Simulation summary

optB88-vdW//rev-vdW-DF2 run on OCFO* → CFO* + O* on Cu(111) (remark: the same calculation in rev-vdW-DF2 missed its lab check) finished: forward activation barrier from the adsorbed reactant = 1.95 eV
DFT-r2SCAN run on gallium antimonide (GaSb), missing Ga atom, in its lowest form at each charge (remark: not checked against measurements) finished: relaxation volume for q = -2, EF at the VBM = -22.1 Å³, defect relaxation volume in charge state -2 at EF = E_CBM = -67.3 Å³, linear strain dependence of the formation energy under in-plane biaxial tension on (001), defect charge -2, Fermi level pinned at the valence band edge = 85 meV/%, minimum ∂E_form/∂ε over orientations, uniaxial tension along [110] with lateral relaxation, charge state -2, Fermi level at Ev = 18 meV/%, upper limit over orientations of the formation energy vs. tensile strain slope, uniaxial stress along [110], charge -2, Fermi energy at the valence band edge = 64 meV/%
ωB97M-V//r²SCAN+rVV10 run on fluorinated monoclinic ZrO2(-111), with 18.0 F per nm², reaction Zr(THF)* + THF(g) → Zr(THF)2* at a top Zr atom (originally bonded to 6 F; already out on the surface, 6.4 Å from its lattice site), in a rebuilt form of the surface, 1.33 nm² cell (remark: not checked against measurements; includes a rearrangement of the surface; the last uptake includes an O atom's return to its site; the surface has many rebuilt forms, and lower ones may exist; the surface is metastable, as it has a lower form) finished: ΔE_rxn for the ligand-uptake step = -1.76 eV
DFT-r2SCAN run on Ga2O3 (R-3c), cleavage on the (0001) plane, corundum-type structure, cut between atomic planes 0.60 Å apart, with Ga outermost on both sides finished: decohesion stress at 1.05 Å opening without atomic relaxation = 27.6 GPa, decohesion stress at 1.4 Å opening without atomic relaxation = 18.9 GPa, decohesion stress at 1.9 Å opening without atomic relaxation = 9.42 GPa, decohesion stress at 2.6 Å opening without atomic relaxation = 3.70 GPa, decohesion stress at 3.6 Å opening without atomic relaxation = 1.14 GPa
DFT-HSE06 run on Si dangling bond (backed by three N) after H addition, near the Si3N4/GaN(1-100) interface, 5.0 Å into the amorphous Si3N4 from interface 2 (remark: one site in one model; a lower structure may be missing; not checked against measurements) finished: binding energy of H relative to an interstitial H 4.6 Å into the amorphous Si3N4, EF at the conduction-band minimum of GaN (positive = bound) = 1.00 eV
PBE0-D3(BJ)/SMD//B3LYP-D4 run on aqueous cleavage of the Si-Sb bond of SiF3-SbH2 (a cluster model of antimony-doped silicon) by HF, 3 further explicit waters, etchant at 1 mol/L, associative path (remark: this method missed its lab check) finished: largest free energy barrier at 25 °C measured from the reactants or any preceding minimum = 66.6 kJ/mol, log10 of the Eyring rate constant per bond (s⁻¹) at 25 °C and 1 M etchant = 1.1
HSE06 ΔSCF on r²SCAN+rVV10 geometries run on hydroxylated m-HfO2(001) at a bridging OH coverage of 7.6 nm⁻², O atom (bonded to Mo; accepting an H bond from O) of intact adsorbed MoO2Cl2, coverage 0.95 per nm² (remark: its lab check passed, but had no case like this) finished: BE(O 1s) relative to E_vac of the surface prior to adsorption (single-line experimental calibration) = 536.67 eV, O 1s chemical shift referenced to the substrate's own O 1s line = 1.36 eV
RPBE//r²SCAN+rVV10 run on otherwise H-covered Al0.5Ga0.5N(0001), reaction NH2* + H* → NH3(g) (recombinative desorption) at two neighbouring top atoms (Ga-NH2 and Ga-H), H on three top atoms in four, 1.02 nm² cell (remark: r2SCAN+rVV10 missed its lab check on barriers; one random arrangement of the alloy; the surface rearranged as it relaxed) finished: ETS − EIS (activation barrier from the start of the path) = 1.65 eV, transition-state energy relative to the adsorbed products = 0.56 eV, overall energy barrier including desorption (largest rise from any state to a subsequent one) = 2.39 eV
r²SCAN molecular dynamics run on rearranged form of amorphous Si3N4 with NH2 and NH, one impact of a neutral 25 eV Ne atom, incident along the normal, on a line that passes 1.12 Å from N 4.2 Å below the top and 0.41 Å from Si 5.2 Å below the top, slab at 0 K, depths below the host's highest atom, negative above it (remark: one trajectory, not a mean; a learned potential made the glass) finished: instantaneous separation r between the projectile and its nearest neighbour at 0.8 fs = 2.84 Å, instantaneous separation r between the projectile and its nearest neighbour at 5 fs = 2.46 Å, instantaneous separation r between the projectile and its nearest neighbour at 9.3 fs = 2.21 Å, instantaneous separation r between the projectile and its nearest neighbour at 13.5 fs = 2.14 Å, instantaneous separation r between the projectile and its nearest neighbour at 17.7 fs = 2.28 Å, instantaneous separation r between the projectile and its nearest neighbour at 21.9 fs = 2.13 Å
LAK on r²SCAN+rVV10 geometries run on 2H-WSe2 (P63/mmc) with Sb on 6.25% of the Se sites (2.0×10²¹ cm⁻³), bulk layered crystal, periodic array of neutral dopants, at the undoped r2SCAN+rVV10 lattice, no spin-orbit coupling (remark: not checked against measurements) finished: E_VBM − EF (pristine host, rigid bands, equal hole concentration) = 0.466 eV, density of states at the Fermi energy for a rigid-band model of the pristine host with equal hole density = 1.1e+22 per eV per cm³
binary-encounter-Bethe (BEB) theory on G0W0 levels//ωB97X-D3(BJ) run on gaseous SiF2(OMe), name: difluoro(methoxo)silicon (remark: not checked against measurements) finished: total ionization cross section at an incident electron energy of 10 eV = 0.0205 Å², total ionization cross section at an incident electron energy of 12 eV = 0.154 Å², total ionization cross section at an incident electron energy of 15 eV = 0.613 Å², total ionization cross section at an incident electron energy of 20 eV = 2.09 Å², total ionization cross section at an incident electron energy of 30 eV = 5.02 Å², total ionization cross section at an incident electron energy of 50 eV = 7.94 Å²
PBE0-D3(BJ)//ωB97X-D3(BJ) run on the reactant complex of the gas-phase oxidative addition Rh(hfac)(CO) + H2O → RhH(hfac)(OH)(CO), singlet; hfac: hexafluoroacetylacetonate (remark: not checked against measurements) finished: enthalpy at 298 K with respect to the infinitely separated reactants = -109.7 kJ/mol
DFT-r2SCAN run on A-lanthanum oxide, Sb substituting for La, net spin 1 μB at charge -1 and 0 μB at charge -2, in a metastable form at charge -1 (remark: one charge is never the lowest (negative U); one vibration describes it poorly; such barriers missed their lab check, and real ones can be far lower) finished: height of the crossing point above the initial-state minimum in the configuration coordinate diagram, electron capture at q = -1 = 0.02 eV, non-radiative electron-capture barrier by Marcus theory, starting from charge state -1 = 0.02 eV
DFT-HSE06 run on Cu_Ga point defect close to the interface of amorphous Al2O3 on amorphous InGa3Zn2O8, 0.4 Å into the amorphous InGa3Zn2O8 from interface 1, at a site bonded to 4 O, Fermi level at the VBM of amorphous InGa3Zn2O8, against fcc Cu and α-Ga (remark: one site in one model; includes a wider rearrangement of the stack; not converged with the cell's size; its depth differs with its charge; a hybrid's energy for a metal is a doubtful reference; not checked against measurements) finished: formation energy, charge state +3 = 1.57 eV, formation energy, charge state +2 = 2.14 eV
ωB97M-V/SMD//B3LYP-D4 run on the third intermediate in the aqueous cleavage of the Zr-O bond of Zr(OH)3-OZr(OH)3 (a cluster model of ZrO2) by HF2⁻, 1 further explicit water, etchant at 1 mol/L, a path on which the metal first binds the new group; at this point: with the bond whole and a new group other than water on the metal finished: Zr-O WBO (bond to leaving group) = 0.48, intrinsic atomic orbital partial charge on the central zirconium atom = 1.79 e, partial charge on the leaving oxygen from intrinsic atomic orbital analysis = -0.83 e
HISS run on rutile (titanium dioxide), Ru substituting for Ti, net spin 2 μB at charge 0 and 1 μB at charge -1 (remark: depends on the cell's size; the host also self-traps holes; such barriers missed their lab check, and real ones can be far lower) finished: classical hole capture barrier at charge -1 from the configuration coordinate diagram = 0.94 eV, Marcus hole-capture barrier, q = -1 = 0.94 eV
DFT-r2SCAN run on tetragonal niobium trialuminide (NbAl3) (I4/mmm, tetragonal), Cd diffusion by exchange with a vacancy, on Al's site, paired with a vacancy of Al finished: q_Bader(Cd) at the transition state = -0.46 e, magnetic moment of Cd at the transition state = 0 μB, relaxation volume ΔV_rel at the transition state = 5.0 Å³, d_min(Cd-Al) at the TS = 2.66 Å, d_min(Cd-Nb) at the TS = 2.72 Å
DFT-r2SCAN run on Si dangling bond (backed by two Si and one O) with Al in place of the Si near the interface of SiO2 on Si0.75Ge0.25(001) strained to Si, 0.8 Å into the Si0.75Ge0.25 from interface 2 (remark: one site in one model; shallow levels aren't counted) finished: q (E_VBM ≤ EF ≤ E_CBM, Si0.75Ge0.25) = 0.00 e
rev-vdW-DF2 run on RuH2(PF3)4(ads) → RuH(PF3)4(ads) + H(ads) on RuAl(100) (Al termination, Al precoverage 14.9 nm⁻²), 1.61 nm² cell (remark: the layer is metastable) finished: dTS(Ru-H), breaking bond = 1.97 Å, imaginary frequency of the transition state (magnitude, rigid slab) = 171 cm^-1, net QTAIM charge on the adsorbate in the transition state = -0.82 e, ZPVE correction to the forward barrier height = -0.13 eV
PBEsol on r²SCAN+rVV10 geometries run on Pca2_1 Hf0.5Zr0.5O2(111) ferroelectric capacitor with Rh(111) electrodes under short-circuit boundary conditions, 6 cation planes thick, ordered alloy, fcc Rh strained to fit the film, abrupt single-domain model, polarization counted from cubic fluorite, with 1/2 N added for each outermost cation at its top interface, polarized toward the top interface (remark: not checked against measurements; includes any change in the interface's reconstruction) finished: ΔE vs. the stoichiometric interface (ref. N2, 0 K, uncorrected) = -0.33 eV per N added
B2GP-PLYP-D3(BJ)//ωB97X-D3(BJ) run on gas-phase dissociative electron attachment e⁻ + Co(vtms)(CO)2(NO) → Co(vtms)(CO)2 + NO⁻, vtms: vinyltrimethylsilane (remark: not checked against measurements; spin-contaminated) finished: 0 K thermochemical limit for the reaction = 1.08 eV
r²SCAN+rVV10 run on w-AlN(0001) parallel-plate capacitor (MoSi2(110) plates, shorted, V = 0), 8 cation planes thick, tetragonal MoSi2 strained to fit the film, abrupt single-domain model, polarized from bottom to top, with one N vacancy in the outermost layer at the top interface, one per 75 Å², neutral cell (remark: not checked against measurements; an electrode reconstructed) finished: distance of the closest nitrogen atom from the vacancy site in the optimised geometry = 2.95 Å, distance of the closest molybdenum atom from the vacancy site in the optimised geometry = 2.95 Å, distance of the closest aluminum atom from the vacancy site in the optimised geometry = 1.72 Å
DFT-HSE06 run on interstitial O near the interface of SiO2 on the polar faces of 4H-SiC, 5.0 Å into the amorphous SiO2 from interface 2, the C face, (000-1), of 4H-SiC against SiO2, bonded to 2 Si at charge 0, bonded to 2 Si at charge -2, Fermi level at the VBM of 4H-SiC, against O2 molecules (remark: one site in one model; not checked against measurements) finished: formation energy, charge state 0 = 1.38 eV
HSE06 ΔSCF on r²SCAN+rVV10 geometries run on Si(100)-(2×1):H with H–Si–Si–H dimers, O atom (in C5H7NiO2; bonded to C and Ni; one of 2 alike) of the adsorbed product of the step Si-H* + Ni(acac)2 → Si-Ni(acac)* + Hacac, coverage 0.85 per nm² (remark: its lab check passed, but had no case like this; the product may have lower forms) finished: BE(O 1s) relative to E_vac of the surface prior to adsorption (single-line experimental calibration) = 535.73 eV
RPBE+D4 run on C diffusion along the coincidence interface of Cu(111) with two sheets of graphene, matched at 12:13 surface cells, rotated by 16.1°, graphene strained by -1.5% and -1.5% (remark: the same calculation in r2SCAN missed its lab check; an idealized interface; its electronic state is unsure; its dispersion energy is unsure) finished: Q = E_f + Em along [-101] (E_f = 0 if no defect must form) = 0.33 eV, Q = E_f + Em along [1-21] (E_f = 0 if no defect must form) = 0.33 eV, change in diffusion activation energy from bulk to boundary (direction of lowest activation energy) = -0.90 eV, activation energy in the easiest direction minus the bulk value, plus the segregation energy = -1.21 eV
r²SCAN-D4//ωB97X-D3(BJ) run on gas-phase dissociative ionization e⁻ + Ti(CH2Ph)Cl3 → Ti(CH2Ph)Cl2⁺ (rearranged) + Cl + 2 e⁻ (remark: not checked against measurements) finished: 0 K thermochemical limit for the reaction = 10.71 eV
DFT-HSE06 run on interstitial oxygen near the interface between HfO2 and Si(001), 0.5 Å into the amorphous HfO2 from interface 1, the upper (001) face of Si against HfO2, bonded to 1 Hf + 2 Si at charge 0, bonded to 1 Hf + 1 Si at charge -2 (remark: one site in one model; its rebonding leaves an atom further out short of a bond; this method missed its lab check) finished: isotropic 29Si hyperfine parameter at the most spin-polarized atom in charge state -1 = -209.7 MHz
PBE0-D3(BJ) on r²SCAN+rVV10 geometries run on a-Si4O5N2, reaction Si-N + HCl → Si-Cl + H-N of one molecule with one Si-N bond, at one 1.75 Å bond picked for a low transition state, with the attacked Si bonded to 2 O and 2 N, and the leaving N to 3 Si at angles of 115° and 129° to the bond (remark: the same calculation in r2SCAN+rVV10 missed its lab check on reaction energies; a learned potential made the glass; the attacked bond doesn't fully break) finished: E(product) − E(empty glass) − E(free molecule) = -0.26 eV
rev-vdW-DF2 run on the reaction Ni(CH3NC(CH3)NCH2)(Me-amd)* → Ni(Me-amd)* + CH3NC(CH3)NCH2* on Ni(111), Me-amd: N,N'-dimethylacetamidinate (remark: this method missed its lab check; the barrier may be too low, as DFT didn't follow the whole path; DFT didn't follow the whole path) finished: forward activation barrier from the adsorbed reactant = 0.99 eV
DFT-r2SCAN run on aluminum nitride (AlN), Li substituting for Al complexed with a missing N atom, charge -1, atom: N with 3 Al at 1.82 to 1.83 Å and 1 Li at 1.97 Å, 2.0 Å from the defect (remark: the vacancy's electrons may be shared out unevenly) finished: ground-state partial charge on nitrogen from Bader analysis = -2.35 e, defect-induced change in the Bader charge on nitrogen = 0.05 e
rev-vdW-DF2 run on bare Rh(111), band of the symmetric Rh-Ti stretch of Ti bonded to two Cl and four Rh (mixed with the symmetric Ti-Cl stretch of Cl bonded to Rh and Ti; one mode per cell) at the reacting site after the step TiCl3* → TiCl2* + Cl* (earlier: TiCl4 dissociates at its bond to Cl), 1.0 nm² cell (remark: such values missed their lab check in r2SCAN+rVV10; the product may have lower forms) finished: harmonic wavenumber = 329 cm^-1
DFT-r2SCAN run on α-alumina (R-3c, rhombohedral), Be substituting for Al, net spin 3 μB at charge +2 and 2 μB at charge +1 (remark: the spin is unsure; one charge would lose its carrier to a band; from an extrapolated curve; such barriers missed their lab check, and real ones can be far lower) finished: Marcus hole-capture barrier, q = +1 = 0.28 eV